Computed values

Compound, System, Functional, Remark, Result
slab of Ge(110) whose top-layer atoms are each capped with one H, "etch step (*Ge)(*GeH)Ge(OH)2 + H2O(g) + H2O(g) → (*GeH)Ge(OH)3 + *GeH + H2O(g) (H2O breaking the Ge-Ge back bond, with a second H2O as the proton's relay; once the site has reacted with 1 H2O), A_cell = 1.36 nm²", transition-state theory on r²SCAN+rVV10, this method missed its lab check on barriers, common logarithm of the rate coefficient in s⁻¹ for crossing the barrier from the adsorbed state at 25 °C -2.0; common logarithm of the rate coefficient in s⁻¹ for crossing the barrier from the adsorbed state at 250 °C 4.4; common logarithm of the rate coefficient in s⁻¹ for crossing the barrier from the adsorbed state at 600 °C 7.8
β-Si3N4(10-10) with 4.5 NH2 and 4.5 NH per nm², "etch step (*N)Si(OH)3 + H2O(g) + H2O(g) → *NH + H2O(g) + Si(OH)4(g) (H2O breaking the last Si-N back bond, with a second H2O as the proton's relay; once the site has reacted with 2 H2O; the site also has a dative bond to *NH2), 1.32 nm² cell", transition-state theory on RPBE//r²SCAN+rVV10, r2SCAN+rVV10 missed its lab check on barriers; a barrierless path may exist; a higher saddle may lie on the way; a lower path may exist, common logarithm of the rate coefficient in s⁻¹ for crossing the barrier from the adsorbed state at 25 °C -2.1; common logarithm of the rate coefficient in s⁻¹ for crossing the barrier from the adsorbed state at 250 °C 4.1
anatase TiO2(001) with a terminal hydroxyl coverage of 4.7 OH/nm², "reaction O-Ti(OEt)3* + H2O → O-Ti(OH)(OEt)2* + EtOH (co-reactant's ligand exchange; following O-H* + Ti(OEt)4 → O-Ti(OEt)3* + EtOH; the grafted Ti is bonded to one O and one OH of the surface), in-plane supercell area 1.28 nm²", transition-state theory on r²SCAN+rVV10, this method missed its lab check on barriers; the products lie above the transition state, log10 of the rate coefficient in s⁻¹ for crossing the barrier out of the adsorbed state at 300 °C 7.7; log10 of the rate coefficient in s⁻¹ for crossing the barrier out of the adsorbed state at 400 °C 8.6
clean Si(001)-2×1 apart from a top layer of Ge, "reaction Ga(C2H5)2* → GaC2H5* + H* + C2H4(g) (β-hydride elimination; the group's β H atom goes to a surface Ge atom that is three or more bonds from its site) at the two atoms of one dimer (Ge-Ga(C2H5)2 and Ge-H), A_cell = 2.36 nm²", transition-state theory on rev-vdW-DF2//r²SCAN+rVV10, not checked against measurements; the surface rearranged as it relaxed, log₁₀(k/s⁻¹) for barrier crossing at 400 °C 6.9; log₁₀(k/s⁻¹) for barrier crossing at 600 °C 8.1; log₁₀(k/s⁻¹) for barrier crossing at 800 °C 9.0; log₁₀(k/s⁻¹) for barrier crossing at 1000 °C 9.5
"hydroxylated m-ZrO2(-111) (2.3 terminal OH, 2.3 bridging OH and 2.3 H2O nm⁻²)", "reaction O-H* + AlCl3 → O-AlCl2* + HCl (first ligand exchange), A_cell = 1.33 nm²", transition-state theory on rev-vdW-DF2//r²SCAN+rVV10, r2SCAN+rVV10 missed its lab check on barriers; a higher saddle may lie on the way; other bonds change too; the products lie above the transition state, common logarithm of the rate coefficient in s⁻¹ for reaction from the adsorbed state at T = 100 °C 0.1; common logarithm of the rate coefficient in s⁻¹ for reaction from the adsorbed state at T = 200 °C 2.7; common logarithm of the rate coefficient in s⁻¹ for reaction from the adsorbed state at T = 300 °C 4.4; common logarithm of the rate coefficient in s⁻¹ for reaction from the adsorbed state at T = 400 °C 5.6
"hydroxylated α-cristobalite SiO2(101) (4.9 OH/nm², single silanols)", "etch step (*O)3Si(NH2) + H2O(g) → (*O)2Si(NH2)(OH) + *OH (H2O breaking the Si-O back bond), A_cell = 1.63 nm²", transition-state theory on RPBE//r²SCAN+rVV10, r2SCAN+rVV10 missed its lab check on barriers, common logarithm of the rate coefficient in s⁻¹ for crossing the barrier from the adsorbed state at 25 °C -20.2; common logarithm of the rate coefficient in s⁻¹ for crossing the barrier from the adsorbed state at 250 °C -6.2; common logarithm of the rate coefficient in s⁻¹ for crossing the barrier from the adsorbed state at 600 °C 1.2
F-terminated Si(100)-(2×1) (one F per dimer atom), "etch step (*Si)2(*SiF)SiF → the surface without it + SiF2(g) (SiF2 leaving, with its neighbour's F; doped with As; As in place of a subsurface Si, two bonds from the site), A_cell = 1.18 nm²", transition-state theory on r²SCAN+rVV10, "this method missed its lab check on barriers; a state is metallic, and so sensitive to the k-mesh; for the first to leave a perfect terrace; for very heavy doping, and the dopant's effect is uncertain by about 0.1 eV; the products lie above the transition state; the saddle may be that of another motion", log10(k/s⁻¹) for barrier crossing at 25 °C -49.5; log10(k/s⁻¹) for barrier crossing at 250 °C -21.3; log10(k/s⁻¹) for barrier crossing at 600 °C -6.2
"3C-SiC(001)-2×1, otherwise covered with H", "reaction CH3* → CH2* + H* (decomposition of an adsorbed fragment; the group's H moves to a surface Si atom that is bonded to its site) at the two atoms of one dimer (Si-CH3 and bare Si), in-plane supercell area 1.52 nm²", transition-state theory on rev-vdW-DF2//r²SCAN+rVV10, r2SCAN+rVV10 missed its lab check on barriers, log10 of the rate constant in s⁻¹ at 1100 °C 5.9; log10 of the rate constant in s⁻¹ at 1350 °C 7.1; log10 of the rate constant in s⁻¹ at 1600 °C 8.0